[DFT (r2SCAN)] Mg2Y3Ag [#123]: unit-cell parameter a = 3.734 Å, lattice constant c = 11.31 Å
[DFT (r2SCAN)] V2TaNb2C5(100) [#12], 13.3-Å-thick slab: D(E) averaged from about 0.2 eV below to about 0.2 eV above E_F = 0.345 states/eV per atom
[r²SCAN+D4] GaAl4N5(110) [#87], 4.6-Å-thick slab: computed smallest direct gap = 2.284 eV
[hybrid DFT (HSE06)] SrCaNiZn [R3m]: D(E) averaged from about 0.2 eV below to about 0.2 eV above E_F = 0.512 states/eV per atom